DFT results

a (1 1 1)-oriented intermetallic CeCu4Ag surface (F-43m, cubic) was studied in r²SCAN, where its molecular CH4 adsorption energy (DFT, r2SCAN) equals -0.24 eV.
Within r²SCAN, a (0 1 0)-oriented surface of Ac2NiN (actinium nickel nitride) (Cmcm, orthorhombic) is found to have a molecular CH4 adsorption energy (DFT, r2SCAN) of -0.11 eV.
a (2 1 0)-oriented intermetallic YbIrGa surface (Pnma, orthorhombic) was studied in r²SCAN, where its molecular CH4 adsorption energy (DFT, r2SCAN) equals -0.23 eV.
Within r²SCAN, a (1 0 1)-oriented SrCa2SiO5 surface (I4/mcm, tetragonal) is found to have a molecular CH4 adsorption energy (DFT, r2SCAN) of -0.33 eV.
Within r²SCAN, a (11-212)-oriented strontia surface (P63/mmc, hexagonal) is found to have a molecular CH4 adsorption energy (DFT, r2SCAN) of -0.20 eV.
The (001) surface of Ni6IrZn3Al2 (P1) was studied in r²SCAN, where its molecular CH4 adsorption energy (DFT, r2SCAN) equals -0.08 eV.
Within r²SCAN, a (1 0 0)-oriented intermetallic Sr2Ga surface (Pnma, orthorhombic) is found to have a molecular CH4 adsorption energy (DFT, r2SCAN) of -0.09 eV.
a (1 1 0)-oriented intermetallic Y2NiRu surface (Fm-3m, cubic) was studied in r²SCAN, where its molecular CH4 adsorption energy (DFT, r2SCAN) equals -0.13 eV.
A (1 1 0)-oriented surface of Nd3PtCl3 (neodymium platinum chloride) (I4132, cubic) was studied in r²SCAN, where its molecular CH4 adsorption energy (DFT, r2SCAN) equals -0.20 eV.
The (11-22) surface of ZrPtGa (P-62c) was studied in r²SCAN, where its molecular CH4 adsorption energy (DFT, r2SCAN) equals -0.26 eV.
Within r²SCAN, a (0 0 1)-oriented AcNiIrInGa surface (P4/nmm, tetragonal) is found to have a molecular CH4 adsorption energy (DFT, r2SCAN) of -0.18 eV.
The (001) surface of Na18Ca2Mg20RhBi19 (P4) was studied in r²SCAN, where its molecular CH4 adsorption energy (DFT, r2SCAN) equals -0.10 eV.
Within r²SCAN, a (0001)-oriented surface of Sc5Ge3 (scandium germanide) (P63/mcm, hexagonal) is found to have a molecular CH4 adsorption energy (DFT, r2SCAN) of -0.36 eV.
Within r²SCAN, the (110) surface of HfSn2O6 (P42/mnm) is found to have a molecular CH4 adsorption energy (DFT, r2SCAN) of -0.36 eV.
Within r²SCAN, a (1 1 3)-oriented surface of Pd2Th5O12 (palladium thorium oxide) (Cmmm, orthorhombic) is found to have a molecular CH4 adsorption energy (DFT, r2SCAN) of -0.42 eV.
A (1 1 0)-oriented surface of Ba2ZnN2 (barium zinc nitride) (I4/mmm, tetragonal) was studied in r²SCAN, where its molecular CH4 adsorption energy (DFT, r2SCAN) equals -0.15 eV.